Calculated properties

The (11-20) surface of L11 CoPt (R-3m) (6.7 Å film) was studied in DFT (LDA) (remark: doubtful: it includes the strain energy of another functional's geometry), where its surface energy γ equals 2.8 J/m2.